Calculated properties

| Formula | expt. | Functional | Remark | Result |
|---|---|---|---|---|
| AlB2-type YSi2(10-10)/orthorhombic Ag2SO4(011) | - | r2SCAN+rVV10 with HSE06 band edges | this method failed a lab check: a barrier's change between two metals on one substrate | electron barrier 1.48 eV; hole barrier 1.68 eV |
| InAs(100) contacted by Cu | Cu on InAs: Schottky barrier for holes = 0.38 eV ((110) face, 80 K, p-type, atomically clean or etched surface) | r2SCAN with HSE06 band edges | this method failed a lab check: a barrier's change between two contacts on one III–V crystal; this method failed a lab check: a barrier's change between two nitrides or other such compounds on Si or Ge | electron barrier -0.331 eV; hole barrier 0.580 eV |
| Au(111) bonded to Sc2Si2O7(111) | - | r2SCAN+rVV10 with HSE06 band edges | - | electron barrier 2.99 eV |
| Tl on ZnTe(110) | - | r2SCAN with HSE06 band edges | this method failed a lab check: a barrier's change between two contacts on one III–V crystal; this method failed a lab check: a barrier's change between two nitrides or other such compounds on Si or Ge | electron barrier 1.25 eV; hole barrier 0.708 eV |
| fcc Pt(111)/trigonal CaMg2Bi2(0001) | - | r2SCAN+rVV10 with HSE06 band edges | this method failed a lab check: a barrier's change between two metals on one substrate | electron barrier 0.684 eV |
| fcc Ni(100)/tetragonal ZnP2(001) | - | r2SCAN+rVV10 with HSE06 band edges | this method failed a lab check: a barrier's change between two metals on one substrate | electron barrier 0.914 eV; hole barrier 1.21 eV |
| fcc Pd(110)/cubic CuCl(110) | - | r2SCAN+rVV10 with HSE06 band edges | this method failed a lab check: a barrier's change between two metals on one substrate | electron barrier 1.46 eV; hole barrier 0.902 eV |
| ScSi on ZnS(001) | - | r2SCAN with HSE06 band edges | this method failed a lab check: a barrier's change between two contacts on one III–V crystal; this method failed a lab check: a barrier's change between two nitrides or other such compounds on Si or Ge | electron barrier 1.09 eV; hole barrier 2.27 eV |
| orthorhombic Pd2B(010)/cubic BaO(100) | - | r2SCAN+rVV10 with HSE06 band edges | this method failed a lab check: a barrier's change between two metals on one substrate | electron barrier 1.26 eV; hole barrier 1.96 eV |
| single-layer ZrS2 on a RuO2(110) electrode | - | r2SCAN+rVV10 with HSE06 band edges | this method failed a lab check: a barrier's change between two contacts, against spectra | electron barrier 0.541 eV; hole barrier 1.44 eV |
| fcc Pt(100)/MoSi2-type OsAl2(001) | - | r2SCAN+rVV10 with HSE06 band edges | this method failed a lab check: a barrier's change between two metals on one substrate | electron barrier 0.877 eV; hole barrier 0.157 eV |
| fcc Cu(110)/cuprite Cu2O(110) | Cu on Cu2O: Schottky barrier for holes = 0.8 eV (approximate onset, photoresponse) | r2SCAN+rVV10 with HSE06 band edges | this method failed a lab check: a barrier's change between two metals on one substrate | electron barrier 0.891 eV; hole barrier 1.06 eV |
| film of a-MgSiO3 on 4H-SiC | - | r2SCAN with hybrid band edges | a learned potential made the glass; this method failed a lab check: barrier for electrons | electron barrier 1.91 eV |
| Ir(001) on ZnTiO3(10−14) (ilmenite structure) | - | r2SCAN+rVV10 with HSE06 band edges | - | electron barrier 1.95 eV |
| hexagonal LiPd(0001)/trigonal GaPO4(10-12) | - | r2SCAN+rVV10 with HSE06 band edges | this method failed a lab check: a barrier's change between two metals on one substrate | electron barrier 1.03 eV; hole barrier 5.68 eV |
| NbGe2 on Ge(001) | - | r2SCAN with HSE06 band edges | - | electron barrier 0.626 eV; hole barrier 0.0267 eV |